Calculated properties

## Sn2BiSbTe5 (Cm), (010) surface, 9.3 Å film
TM results
conduction band minimum below the vacuum level: 4.3 eV